Computed values

| Formula | Space group | System | Functional | Remark | Result |
|---|---|---|---|---|---|
| W$_3$Ge$_2$Si$_4$ | Fmm2 | neutral Ge on the Si site (GeSi) (next to 5 Si and 5 W), 27-atom host supercell | vdW-DF | - | density of states within about 0.4 eV of the Fermi level 0.185 states/eV per atom |
| Cu$_3$Sr$_2$O$_4$Br$_2$ | I4/mmm | substitutional N on the O site (NO), 12.5% N doping | PBEsol | doubtful | density of states within about 0.4 eV of the Fermi level 0.291 states/eV per atom; net spin moment of the cell 1.111 μB; largest spin moment on one atom 0.543 μB |
| SnNi$_2$Nb$_8$Si | P422 | - | BLYP | - | density of states within about 0.4 eV of the Fermi level 0.976 states/eV per atom; energy of mixing from Nb4NiSi and Nb4NiSn in the P4/mcc structure 26.41 meV/atom |
| ZrTiH2 | Pmmm | neutral Ti vacancy, 32-atom cell | rev-vdW-DF2 | - | density of states within about 0.4 eV of the Fermi level 0.602 states/eV per atom |